Simulation summary

r2SCAN predicts that zinc silicon arsenide (space group R3m) has an average second-order on-site IFC of Zn atoms of 127 N/m, an average second-order on-site IFC of Si atoms of 170 N/m and an average second-order on-site IFC of As atoms of 168 N/m.
r2SCAN predicts that Sm3Sb5O12 (space group I-43m) has an average second-order on-site IFC of Sm atoms of 227 N/m, an average second-order on-site IFC of Sb atoms of 309 N/m and an average second-order on-site IFC of O atoms of 180 N/m.
r2SCAN+rVV10 predicts that CuCd2GaTe4 (space group I-42m) has an average second-order on-site IFC of Cu atoms of 59 N/m, an average second-order on-site IFC of Cd atoms of 83 N/m, an average second-order on-site IFC of Ga atoms of 117 N/m and an average second-order on-site IFC of Te atoms of 118 N/m.
r2SCAN predicts that Rb4PbO4 (space group P-1) has an average second-order on-site IFC of Rb atoms of 41 N/m, an average second-order on-site IFC of Pb atoms of 351 N/m and an average second-order on-site IFC of O atoms of 108 N/m.
r2SCAN predicts that MgIrF6 (space group P312) has an average second-order on-site IFC of Mg atoms of 157 N/m, an average second-order on-site IFC of Ir atoms of 806 N/m and an average second-order on-site IFC of F atoms of 143 N/m.
r2SCAN+rVV10 predicts that Sr2Hf3S8 (space group C2/m) has an average second-order on-site IFC of Sr atoms of 84 N/m, an average second-order on-site IFC of Hf atoms of 186 N/m and an average second-order on-site IFC of S atoms of 125 N/m.
r2SCAN+U gives Ti4O5 (space group I4/m) an average second-order on-site IFC of Ti atoms of 238 N/m and an average second-order on-site IFC of O atoms of 187 N/m.
r2SCAN gives Sr3W2O9 (space group C2/c) an average second-order on-site IFC of Sr atoms of 99 N/m, an average second-order on-site IFC of W atoms of 731 N/m and an average second-order on-site IFC of O atoms of 228 N/m.
r2SCAN gives cryolite-type Na3ScCl6 an average second-order on-site IFC of Na atoms of 28 N/m, an average second-order on-site IFC of Sc atoms of 166 N/m and an average second-order on-site IFC of Cl atoms of 60 N/m.
r2SCAN predicts that LaC6N9 (space group Cmcm) has an average second-order on-site IFC of La atoms of 174 N/m, an average second-order on-site IFC of C atoms of 941 N/m and an average second-order on-site IFC of N atoms of 623 N/m.
r2SCAN predicts that Rh2Sn (space group Pnma) has an average second-order on-site IFC of Rh atoms of 140 N/m and an average second-order on-site IFC of Sn atoms of 184 N/m.
r2SCAN+U gives ZrWO4 (space group I41/amd) an average second-order on-site IFC of Zr atoms of 273 N/m, an average second-order on-site IFC of W atoms of 385 N/m and an average second-order on-site IFC of O atoms of 231 N/m.
r2SCAN+rVV10 gives Cd5SeS4 (space group R3m) an average second-order on-site IFC of Cd atoms of 96 N/m, an average second-order on-site IFC of Se atoms of 130 N/m and an average second-order on-site IFC of S atoms of 126 N/m.
r2SCAN gives PrBO3 (space group Pnma) an average second-order on-site IFC of Pr atoms of 193 N/m, an average second-order on-site IFC of B atoms of 646 N/m and an average second-order on-site IFC of O atoms of 311 N/m.
r2SCAN predicts that ErCu2Ge2 (space group I4/mmm) has an average second-order on-site IFC of Er atoms of 90 N/m, an average second-order on-site IFC of Cu atoms of 94 N/m and an average second-order on-site IFC of Ge atoms of 167 N/m.
r2SCAN+rVV10 predicts that C2H3KN8O2 (space group P-1) has an average second-order on-site IFC of K atoms of 42 N/m, an average second-order on-site IFC of C atoms of 882 N/m, an average second-order on-site IFC of O atoms of 369 N/m, an average second-order on-site IFC of N atoms of 691 N/m and an average second-order on-site IFC of H atoms of 248 N/m.